Calculated properties

Compound  Case  Theory  Remark  Mean energy of the second-lowest majority-spin Ti d level in the conduction band (above the valence band edge) [eV]  Bottom of the second-lowest majority-spin Ti d level in the conduction band (above the valence band edge) [eV]  Top of the second-lowest majority-spin Ti d level in the conduction band (above the valence band edge) [eV]  Filling of the second-lowest majority-spin Ti d level in the conduction band [%]  Share on Ti of the second-lowest majority-spin Ti d level in the conduction band [%]
ZnO (P63mc) with Ti on 6.25% of the Zn sites (2.6×10²¹ cm⁻³)  periodic array of neutral dopants, at the undoped r2SCAN lattice, no spin-orbit coupling  r²SCAN  not checked against measurements  4.49  4.06  5.08  0.0  62
InGaZnO4:Ti (R3m, 25% substitution on the Zn site, [Ti] = 3.1×10²¹ cm⁻³)  crystal with separate Ga and Zn layers, neutral dopants in a periodic supercell, undoped r2SCAN lattice parameters, without SOC  HSE06 on r²SCAN geometries  not checked against measurements; dopant states pin the Fermi level, so the carrier count is an estimate; the valence band edge is ill-defined  4.67  4.64  4.70  1  85
P6_3mc ZnO with a substitutional Ti_Zn concentration of 8.8×10²⁰ cm⁻³ (2.08% of Zn sites)  periodic charge-neutral doping, pristine r2SCAN lattice constants, SOC not included  TASK on r²SCAN geometries  not checked against measurements  4.77  4.41  5.32  0.0  53